compound	system	theory	remark	quadrupole coupling C_Q of ²H [MHz]	field-gradient asymmetry η
a-InGaZnO₄ (low density, 5.53 g/cc)	H atom (neighbours In at 1.73 Å (which has 4 O); nearest O at 2.27 and 2.79 Å) at an O vacancy holding one H (charge +1; as H on metal; the missing O was bonded to 3 Ga and 1 Zn; nearest metals Ga at 2.1 Å, Zn at 2.2 Å, Ga at 2.4 Å, Ga at 2.5 Å and Ga at 3.1 Å)	HSE06 on r²SCAN geometries	such values missed their lab check, which had only other elements; a learned potential made the glass; the structure isn't a minimum in HSE06	0.053	0.05